Calculated properties

IrAsTe (Pmn2_1, orthorhombic) ((100) biaxial strain, ε = +1%) was studied in SevenNet-0 (machine-learned potential), where its atomic volume equals 21 Å³ per atom.
Within r²SCAN, ordered ZnS0.25Te0.75 (C2/m, monoclinic) is found to have a calculated band gap E_g of 0.0 eV.
CoFeCaP2 (I-4m2, tetragonal) (constrained to the BaFeCoP2 lattice) was studied in r²SCAN, where its lowest zone-center optical phonon frequency (negative if imaginary) equals 52.54 cm-1.
MoK2OF5 (I4mm, tetragonal) was studied in r²SCAN, where its lowest zone-center optical phonon frequency (negative if imaginary) equals -50.50 cm-1.
Within MS2, ZnAl2Se4 (zinc aluminum selenide) (I-42m, tetragonal) (remark: doubtful: it includes the strain energy of another functional's geometry) is found to have a structural energy difference relative to the P-42m form of -0.76 meV per atom.
ZnAg2SiS2Se2 (Fmm2, orthorhombic) was studied in PBEsol (remark: doubtful), where its static ε_r equals 11.
RbC (P-62m) was studied in evGW0@PBEsol, where its calculated min. direct gap equals 5.817 eV.
Within PBEsol, Hf2NbTiCr2N6 (C2, monoclinic) is found to have a density of states within about 0.4 eV of the Fermi energy of 0.417 states/eV per atom, a spin polarization P close to the Fermi level of -1.90 %, a G_H of 127.0 GPa, an isotropic Young's modulus in the Voigt–Reuss–Hill (VRH) scheme of 329.0 GPa, an ω_max(Γ) of the simulation cell of 676.0 cm-1 and a maximum site-projected spin moment of 2.018 μB.
WTa4 (R-3m, rhombohedral) (constrained to the V4W lattice) was studied in r2SCAN+SOC, where its density of states within about 0.2 eV of the Fermi energy equals 0.779 states/eV per atom.
Os5MnV4 (Amm2, orthorhombic) was studied in r²SCAN, where its density of states within about 0.4 eV of the Fermi energy equals 0.749 states/eV per atom, its ω_max(Γ) of the simulation cell equals 331.3 cm-1 and its energy of mixing ΔE_mix (reference states: V2Mn3 and V2Os3, both in space group I4/mmm) equals -25.74 meV per atom.
Within vdW-DF2, RhNiMo2 (Pmm2, orthorhombic) is found to have a calculated band gap E_g of 0.0 eV.
ZnPbSSe (P6_3mc, hexagonal) (P = 2 GPa) was studied in LDA, where its calculated band gap E_g equals 0.4 eV.
Within PBEsol, CuNiYMg (F-43m, cubic) (constrained to the MgScNiCu lattice) is found to have a net magnetization of 0.0 Bohr magnetons per atom.
Within MACE-MPA-0 (machine-learned potential), Al4InP3Se3 (Pmm2) is found to have an atomic volume of 24 Å³ per atom.
CoBaAsO6 (P312, trigonal) was studied in r²SCAN, where its formation energy equals -1.7 eV atom⁻¹.
Within rVV10, NiSe2 (nickel diselenide) (P-3m1, trigonal) is found to have a density of states within about 0.2 eV of the Fermi energy of 0.505 states/eV per atom and a mean carrier speed at the Fermi energy of 4.728 10⁵ m/s.